DFT results

compound & space group & case & method & remark & result \\
\hline
SrRh2B2N & I4/mmm & at 5 GPa & HSEsol & without LO-TO splitting & highest zone-center phonon frequency 1239 cm⁻¹ \\
YTlPbI6 & P312 & - & BLYP & - & volume 52.3 Å³ per atom \\